DFT results

RuPt<sub>3</sub> (space group Cmmm) by HSE => formation energy 0.09 eV/atom
MgCd<sub>3</sub>S<sub>3</sub>Se (space group P3m1), 1 GPa by r²SCAN => lowest optical phonon at the zone centre (negative if imaginary) 31.42 cm⁻¹
MgZn2STeSe (space group C2) by r²SCAN => hole mass (harmonic mean over directions) 0.409 m_e, highest zone-centre vibration of the computed cell 334.6 cm⁻¹, energy of mixing from MgZn2SSe2 and MgZn2STe2 in the Imm2 structure 8.425 meV/atom
InSbS3 (space group Pnma) by AM05 (remark: doubtful: it includes the strain energy of another functional's geometry) => formation energy -0.38 eV/atom
Rb<sub>3</sub>ClBr<sub>2</sub> (space group P-3m1), 0.5 GPa by HSE => calculated band gap 5.66 eV
InGeS<sub>3</sub> (space group C2/m) by rVV10 (remark: doubtful) => hole mass (harmonic mean over directions) 0.598 m_e
CsKPdH2 (space group I4mm) by DFT-LDA => elastic constant C33 24.09 GPa, elastic constant C44 2.58 GPa, Poisson's ratio (Hill average) 0.352, longitudinal speed of sound in a polycrystal 2.523 km/s, transverse speed of sound in a polycrystal 1.206 km/s, elastic Debye temperature 144.6 K
Zr<sub>2</sub>Co<sub>2</sub>Sn (space group Cmmm) by PBEsol+DMFT => largest lasting moment of a d shell in the paramagnet 0.171 μB, largest instantaneous moment of a d shell 1.422 μB, mass enhancement of the quasiparticles 1.220